Formula; Space group; Case; Theory; Remark; Result
bare rutile SnO2(110); -; ordered monolayer of the phosphonic acid C11H25O3P (R-PO(OH)2 → RPO3H* + H*, R = undecyl, H* on a surface anion), 3.11 molecules per nm², 2 per cell; rev-vdW-DF2; "this kind of calculation missed its lab check; sensitive to the slab's thickness; such tilts were far too large; a proton has passed between the heads, so the equation gives their average form"; mean chain tilt from the substrate normal 56.5 degrees
GeTe; #160; polar rhombohedral structure, in biaxial tension in (0001), equal strains in the plane, free along its normal; r2SCAN; -; "average in-plane true stress at 0.8% biaxial strain 0.74 GPa; average in-plane true stress at 2% biaxial strain 1.75 GPa"
non-crystalline InGaZnO₄; -; "O atom (bonded to 2 In and 2 Zn; to 2 In and 1 Zn without the defect; 3.96 Å from the defect) at an O vacancy (charge +2; the missing O was bonded to 1 In, 1 Ga and 2 Zn; nearest metals Zn at 2.2 Å, Zn at 2.4 Å, Ga at 2.5 Å, In at 2.6 Å and Ga at 3.5 Å)"; r2SCAN; "such values missed their lab check; a learned potential made the glass"; "¹⁷O quadrupole coupling C_Q (eQV_zz/h) -3.45 MHz; η (EFG) 0.46"
pristine m-ZrO₂(-111); -; ordered monolayer of the thiol C7H8S (R-SH → RS* + H*, R = benzyl, H* on a surface anion), 2.25 molecules/nm², 1 per cell; r2SCAN+rVV10 on rev-vdW-DF2 geometries; "this kind of calculation missed its lab check; such changes were mostly too negative"; ΔWF upon coating (vacuum-level offset, band bending not included) -0.43 eV
a-In-Zn-O (cation ratio In:Zn = 2:1); -; "H atom (of a hydroxyl; nearest O at 0.992 and 1.73 Å; its O has In at 2.13 Å (which has 6 O), In at 2.16 Å (6 O)) at interstitial H (charge +1; as a hydroxyl; nearest metals In at 2.6 Å, In at 2.7 Å, In at 3.0 Å, In at 3.1 Å and In at 3.1 Å)"; r2SCAN; "such values missed their lab check, which had only other elements; a learned potential made the glass; includes a lasting rearrangement of the glass"; "²H quadrupole coupling constant C_Q 0.214 MHz; η (EFG) 0.06"
gas-phase ligand exchange TiH(N(CH3)2)2Cl + SiH4 → TiH2(N(CH3)2)2 + SiH3Cl; -; -; transition-state theory with Eckart tunneling on PW6B95-D3(BJ)//ωB97X-D3(BJ); "not checked against measurements; a lower saddle may exist; one step's saddle wasn't found in DFT"; "base-10 logarithm of the limiting high-pressure rate constant k_∞ in cm³ molecule⁻¹ s⁻¹ at 100 °C -30.0; base-10 logarithm of the limiting high-pressure rate constant k_∞ in cm³ molecule⁻¹ s⁻¹ at 200 °C -26.7; base-10 logarithm of the limiting high-pressure rate constant k_∞ in cm³ molecule⁻¹ s⁻¹ at 300 °C -24.5; base-10 logarithm of the limiting high-pressure rate constant k_∞ in cm³ molecule⁻¹ s⁻¹ at 400 °C -22.9"
a single Pt adatom on graphene under 3% of biaxial tension; -; -; PBEsol; the same calculation in r2SCAN+rVV10 missed its lab check on metal adatoms; E_ads (vs. isolated atom, negative = bound) -2.352 eV
amorphous In-Ga-Zn oxide (In:Ga:Zn = 1:3:6); -; Zn atom (bonded to 4 O at 2.00 to 2.19 Å), defect-free, quenched sample 5; LAK on r2SCAN geometries; "such values missed their lab check; a learned potential made the glass"; ⁶⁷Zn NQCC (C_Q) 19.6 MHz
the reaction BH3* + I* → BH2* + HI* on Mo(321) precovered with 6.3 I per nm²; -; 1.11 nm² cell; harmonic transition-state theory on optB88-vdW//rev-vdW-DF2; "the same calculation in rev-vdW-DF2 missed its lab check on clean surfaces' barriers; an adsorbed state may be short-lived; the barrier may be too high, as the path starts above the reactants' lowest state; the layer rearranges into a higher form than its reference, and a lower one may exist"; base-10 logarithm of the per-site reverse rate constant in s⁻¹ at 300 °C and unit coverages 5.4
subsurface interstitial O under the Al/Ru-terminated RuAl(110) surface; -; 1.3 O atoms/nm², most stable site 2.15 to 4.3 Å deep; rev-vdW-DF2; this method missed its lab check on pure metals; "oxygen absorption energy from H₂O gas with release of H₂ gas (positive = endothermic) 1.33 eV; ΔE relative to on-surface O 2.15 eV"
monoclinic ZrO₂(010) sandwiched between TiN(001) electrodes with an excess of 5.5 O atoms/nm²; -; "Zr atom (bonded to 6 O at 2.02 to 2.27 Å and 1 Cl at 2.57 Å; bonded to the added Cl; 3.5 Å into the monoclinic ZrO2(010) from the electrode's outer plane) at interstitial Cl (2.3 Å into the monoclinic ZrO2(010) from the electrode's outer plane) in a stack"; PBEsol ΔSCF on r2SCAN geometries; "atoms' shifts narrowly missed their lab check; one small model of the interface; without the defect, a final state screened by an electron from the metal, up to 1 eV under the poorly screened one; a final state screened by an electron from the metal, up to 1 eV under the poorly screened one"; "Zr 3d CLS vs. the same atom with the defect absent 0.02 eV; initial-state term of ΔE_B(Zr 3d) relative to the same atom in the defect-free model 0.11 eV; final-state contribution to the Zr 3d core-level shift relative to the same atom without the defect -0.09 eV"
monoclinic HfO₂; #14; N interstitial neighboring Ta incorporated on the Hf sublattice, charge +1, spin 1/2, about C1 symmetry, nucleus: O with 1 N at 1.34 Å, 1 Ta at 2.03 Å and 2 Hf at 2.53 to 2.73 Å, part of the defect, 1.34 Å from the atom with the most spin; HSE06; this charge is never the stable one; "¹⁷O A_iso -33.3 MHz; axial component of the ¹⁷O hyperfine tensor, (A∥ − A_iso)/2 -62.6 MHz; ¹⁷O quadrupole coupling constant -8.66 MHz; quadrupole asymmetry parameter 0.48; net spin within the atom's Voronoi cell 0.339 electrons; s-orbital spin population in the atom's PAW sphere 0.006 electrons"
fluorosilicate glass (SiOF) with 7% F (modelled as Si36F8O68); -; one NH3 molecule, at one cell's bottleneck, in a ring of 10 Si and 10 O atoms, centred 2.28 Å from the nearest atom of the undisturbed glass, closest contact H to O 2.07 Å; r2SCAN on r2SCAN+rVV10 geometries; "not checked against measurements; the glass is a bond-switching model"; "bottleneck energy of the easiest permeation path through the glass, relative to the permeant in vacuum 0.33 eV; migration barrier from the lowest-energy site to the highest saddle point on the most favorable path through the glass 0.74 eV"
amorphous mixed oxide of indium, gallium and zinc in the atomic proportions 3:2:1; -; O atom (bonded to 2 In and 2 Ga at 1.85 to 2.63 Å), quenched sample no. 3, free of defects; r2SCAN with semicore states; "such values missed their lab check; a learned potential made the glass"; ¹⁷O quadrupole coupling C_Q (eQV_zz/h) 3.92 MHz
gas-phase dissociative ionization e⁻ + Y(NH2)(NEtMe)2 → Y(NH2)(NEtMe)⁺ (rearranged) + NEtMe + 2 e⁻; -; -; ωB97M-V//ωB97X-D3(BJ); not checked against measurements; reaction threshold energy from thermochemistry at 0 K 8.68 eV
gaseous ReCl3; -; name: rhenium trichloride; G0W0@ωB97X-D3(BJ)//ωB97X-D3(BJ); not checked against measurements; "binding energy of occupied level 1, counted from the highest, with levels of like energy grouped 8.9 eV; binding energy of occupied level 2, counted from the highest, with levels of like energy grouped 9.8 eV; binding energy of occupied level 3, counted from the highest, with levels of like energy grouped 10.2 eV; binding energy of occupied level 4, counted from the highest, with levels of like energy grouped 11.3 eV; binding energy of occupied level 5, counted from the highest, with levels of like energy grouped 11.5 eV; binding energy of occupied level 6, counted from the highest, with levels of like energy grouped 11.9 eV"